SevenNet-0 (machine-learned potential) predicts that the neutral point defect V_Al (next to 4 P) in Al3 As1 P2 in P3m1 (24-atom cell, from the pure elements) has a defect formation energy of 3.38 eV. LDA predicts that the neutral point defect V_As (site 4 of 4) in Al4 As4 Ga1 Sb1 in Cm (30-atom cell, from the pure elements) (remark: doubtful: it includes the strain energy of another functional's geometry) has a defect formation energy of 4.12 eV. PBE predicts that the neutral point defect O_i in C2 Hf1 Zr1 in R-3m (28-atom cell, from the pure elements) (remark: doubtful: it includes the strain energy of another functional's geometry) has a defect formation energy of 1.39 eV. PBE gives the neutral point defect V_Sr in P1 Sn1 Sr1 in P4/nmm (24-atom cell, from the pure elements) (remark: doubtful: it includes the strain energy of another functional's geometry) a defect formation energy of 4.04 eV.